Q: What does r²SCAN+rVV10 with HSE06 band edges give for C2/c Bi2Se3O10(110) on Fm-3m ThO2(111)?
A: The valence offset (film less substrate) is -0.37 eV.

Task: estimate the r²SCAN+rVV10 result for the Ag2BaS2(0001) (P-3m1)/Rb2PtCl6(111) (Fm-3m) interface.
Answer: work of separation 0.37 J/m², shortest distance across 2.78 Å and interface dipole 0.46 eV

Q: What does HSE06 with r²SCAN's spin-orbit shift give for monolayer SnSe$_{2}$ stacked on monolayer MoSe$_{2}$?
A: The calculated lower sheet's gap is 1.795 eV and the calculated upper sheet's gap is 1.452 eV.

Q: What does r²SCAN+rVV10 give for monolayer PtTe$_{2}$ stacked on monolayer HfSeS (remark: unreliable, as it has next to no gap)?
A: The binding energy is 14.07 meV/Å², the spacing is 3.542 Å and the interface dipole is -0.183 eV.